{"formula": "weberite-type TaHo3O7", "case": "T/K = 300", "xc": "r2SCAN", "frequency below which heat is carried (50%) [cm-1]": 42, "frequency below which heat is carried (90%) [cm-1]": 176}
{"formula": "Ag3CsS2", "sg": "C2/m, No. 12", "xc": "r²SCAN + SOC", "remark": "The undoped crystal's own electrons and holes change the coefficient by 10 μV/K or more up to 10¹⁸ per cm³ at 600 K and up to 10¹⁹ at 900 K, and the second set's often at heavier doping and lower temperature too. Those values, of which some even have their sign reversed, hang on the gap, and on giving electrons and holes the same relaxation time. r2SCAN usually makes a gap too narrow. HSE06 gives these bands a gap of 1.31 eV", "undoped carriers of each sign (600 K) [per cm³]": 4.6e+16, "undoped carriers of each sign (900 K) [per cm³]": 9.5e+17}
{"formula": "YCu", "sg": "Pm-3m", "xc": "r2SCAN", "superconducting gap [meV]": 0.044, "London penetration depth [nm]": 44, "coherence length [nm]": 2200, "Sommerfeld coefficient with phonon enhancement [mJ/(K² mol of formula units)]": 3.6, "states of both spins at Fermi level [per eV per atom]": 0.53, "plasma energy [eV]": 5.4}
{"formula": "AgAlSiS4", "sg": "I-4", "case": "holes", "xc": "r²SCAN + SOC", "highest power factor over relaxation time (300 K) [×10¹⁰ W/(m K² s)]": 24, "highest power factor over relaxation time (600 K) [×10¹⁰ W/(m K² s)]": 38, "highest power factor over relaxation time (900 K) [×10¹⁰ W/(m K² s)]": 39}
{"formula": "Bi2Se2S", "sg": "R3m, No. 160", "xc": "r²SCAN+rVV10", "energy above hull [meV/atom]": 23, "cohesive energy [eV/atom]": 3.14, "density [g/cm³]": 7.19, "formation energy with spin-orbit coupling [eV/atom]": -0.310}
{"formula": "cubic double perovskite barium bismuthate", "xc": "r2SCAN", "theoretical band gap with spin-orbit coupling [eV]": 0.00}
{"formula": "CuEuTeO6", "sg": "P-31c, No. 163", "case": "T/K = 600", "xc": "r2SCAN", "lattice thermal conductivity [W/(m K)]": 4.6, "isotopically pure lattice thermal conductivity [W/(m K)]": 4.6, "lattice thermal conductivity in 100 nm grains [W/(m K)]": 3.6, "lattice thermal diffusivity [mm²/s]": 1.5, "isochoric heat capacity [MJ/(m³ K)]": 3.04, "heat capacity weighted anharmonic linewidth percent of frequency": 2.2}
{"formula": "Sc2CaTe4", "sg": "P2/m, No. 10", "case": "T/K = 600", "xc": "r²SCAN+rVV10", "median speed (heat carriers along the best direction) [km/s]": 1.4, "median lifetime (heat carriers along the best direction) [ps]": 7.6}
{"formula": "VCaSi4O11", "sg": "Pna2_1, No. 33", "xc": "r²SCAN+U", "formation energy [eV per atom]": -3.03}
{"formula": "γ-MnO2", "sg": "C2/m", "case": "at 300 K", "xc": "r²SCAN+U", "cubic forces at classical thermal displacements percent of harmonic": 12, "four phonon percent of heat carrying phonons scattering": 3, "tunnelling percent of conductivity": 0.00}
{"formula": "IrCoBiO6", "sg": "P4_2nm, No. 102", "xc": "r²SCAN+U", "nearest neighbours (Ir–O) [Å]": 1.93, "nearest neighbours (Co–O) [Å]": 2.03, "nearest neighbours (Bi–O) [Å]": 2.12}
{"formula": "TaSrF7", "sg": "P2_1/m, No. 11", "xc": "r2SCAN", "mean on site force constant (Sr) [N/m]": 97, "mean on site force constant (Ta) [N/m]": 736, "mean on site force constant (F) [N/m]": 150}